Computed values

Within r²SCAN with HSE06 band edges, Hᵢ in β-MoSi₂ (remark: this method missed its lab check) is found to have a most positive stable charge state of 1 e and a q_min (lowest stable charge state) of 0.00 e.
gaseous AsMe2 (name: dimethylarsenic) was studied in PBE0-D3(BJ)//ωB97X-D3(BJ), where its adiabatic ionization energy (AIE) equals 7.86 eV.
Ga_Si–C_O in alpha-quartz SiO₂ (charge -1, spin 1, about C1 symmetry, nucleus: O with 2 Si at 1.61 to 1.62 Å, 2.81 Å from the atom with the most spin) was studied in r²SCAN on HSE06 geometries, where its ¹⁷O nuclear quadrupole coupling e²Qq/h equals -5.00 MHz and its Voronoi spin population of the atom equals 0.037 electrons.
Within r2SCAN, an O atom (bonded to 2 In and 2 Zn; to 2 In and 3 Zn without the defect; 3.38 Å from the defect) at an O vacancy (charge +2; the missing O was bonded to 1 In and 3 Zn; nearest metals Zn at 2.0 Å, Zn at 2.2 Å, Zn at 2.5 Å, In at 2.6 Å and Zn at 3.4 Å) in amorphous In-Zn oxide (In:Zn = 1:1) (remark: such values missed their lab check; a learned potential made the glass) is found to have an oxygen-17 quadrupolar coupling C_Q of -1.95 MHz and an EFG asymmetry parameter η of 0.80.
The band of the C-C stretch of CH bonded to two C (the higher in wavenumber of 2 such; one mode per cell) at the reacting site after the step O-H* + Hf(MeCp)2Me(OMe) → O-Hf(MeCp)2(OMe)* + CH4 on hydroxyl-terminated α-Al₂O₃(0001) (15.3 μ-OH/nm²) (simulation cell of 1.4 nm²) was studied in PBEsol (remark: such values missed their lab check in r2SCAN+rVV10; the product may have lower forms), where its harmonic normal-mode frequency equals 1514 cm⁻¹.
interstitial O at the metastable form of the coincidence interface of C54 TiSi2(001) with N-terminated TiN(111) (solute density one per 1.38 nm², 7:19 coincidence cell, 4.2° rotation, TiN strained by -3.1% and -3.6%, cell setting with a shortest and c longest) was studied in r2SCAN (remark: this method missed its lab check; an idealized interface, with no sites tried inside the TiN; the clean interface may be only metastable; the fracture surfaces are metastable; the host has moments that may be an artifact; the conductor would break within itself first), where its free-surface minus interface segregation energy per solute atom (Rice-Wang, negative = embrittling), with the solute on the TiN fracture surface equals 3.41 eV and its solute-induced change in the work of separation per unit area, with the solute left on the TiN fracture surface equals 0.40 J/m2.
Within r2SCAN, Ge4 Ni4 Sc3 [Immm, orthorhombic] (structure optimized with r2SCAN, axes chosen so that c > b > a) is found to have a ballistic conductance per unit area across the (111) plane of 0.359 ×10¹⁵ S/m².
SiCl₃OCH(CH₃)₂ adsorbed on Si-terminated TiSi₂(111) (Strukturbericht C54) was studied in rev-vdW-DF2, where its adsorption zero-point energy difference, adsorbed minus free state equals 0.01 eV, its adsorbate net charge from Bader charge analysis equals -0.08 e, its ΔΦ upon adsorption (1 adsorbate per 1.36 nm²) equals 0.13 eV and its highest adsorbate normal-mode frequency (harmonic approximation) equals 3018 cm⁻¹.
a free-standing (100) film of 6 cation layers cut from body-centred tetragonal (P42/mnm) AlN (indexed on a 5.3 × 5.3 × 3.1 Å cell, bare) was studied in HSE06 on r²SCAN+rVV10 geometries (remark: not checked against measurements; the k-mesh can miss a band edge), where its ionisation energy (mean of both faces) equals 6.32 eV, its E_vac − E_CBM averaged over both faces equals 1.88 eV and its calculated band gap (counting any surface states) equals 4.4 eV.
Within LDA, wurtzite GaN with 25% Sc on the cation sublattice ((0001) thin film under +1% biaxial strain, one quasirandom Ga₃₆Sc₁₂N₄₈ supercell) (remark: not checked against measurements) is found to have a static dielectric tensor component ε_11 = ε_22 at constant strain (3 ∥ c) of 10.89 and a static dielectric constant along c at fixed strain of 13.43.
a shorted capacitor of polar (Pca21) Hf0.5Zr0.5O2 (001) between Mo(110) electrodes (8 cation planes thick, ordered alloy, bcc Mo strained to fit the film, abrupt single-domain model, polarization counted from cubic fluorite, with 1/2 N added for each outermost cation at its top interface, at the top electrode) was studied in TASK on r²SCAN+rVV10 geometries (remark: the same calculation in r2SCAN+rVV10 missed its lab check; includes any change in the interface's bonding), where its Δφ_Bn on switching P from pointing toward the electrode to pointing away from it equals -0.08 eV.
Within B3LYP-D4/C-PCM, the sixth transition state in the aqueous cleavage of the Si-N bond of Si(OH)-NH at a corner of the cage Si4(NH)6, whose other corners bear H (a cluster model of silicon nitride) by water (helped by H3PO4) (3 further explicit waters, etchant at 1 mol/L, associative path; at this point: Si-N breaks) is found to have a d(Si–N) for the bond to the leaving group of 2.452 angstrom and an imaginary frequency (absolute value) of 175 cm⁻¹.
Within r²SCAN+rVV10, wurtzite Al₀.₇₅Sc₀.₂₅N with 16.7% La on the cation sublattice ((0001) thin film under -2% biaxial strain, one quasirandom Al₂₈Sc₁₂La₈N₄₈ supercell) is found to have an average effective coordination number of Al of 3.9, a mean Al bond length of 1.910 angstrom, an average effective coordination number of La of 4.0, a mean La bond length of 2.332 angstrom, an average effective coordination number of Sc of 4.0 and a mean Sc bond length of 2.094 angstrom.
an isolated pair of neutral Ru and Ag atoms (lowest electronic state found, spin-unrestricted) was studied in scalar-relativistic r²SCAN, where its ⟨S^2⟩ at 2.4 Å separation equals 3.81.
CH2C(CH)O adsorbed on Ru(10-11) was studied in r²SCAN+rVV10//rev-vdW-DF2 (remark: the same calculation in rev-vdW-DF2 missed its lab check), where its ΔE_form with CH₄, H₂O and H₂ gases as the energy reference equals 2.55 eV.
Within HSE06-D3(BJ)//r²SCAN+rVV10, the reaction Zr(NMe2)2* + 2 F* → ZrF2(NMe2)2(g) at the added Zr atom (originally bonded to 6 F) on β-ZrF4(100) with one added ZrF4 unit (1.54 nm² cell) (remark: not checked against measurements; a state may be metastable) is found to have an etch product desorption energy of 2.18 eV.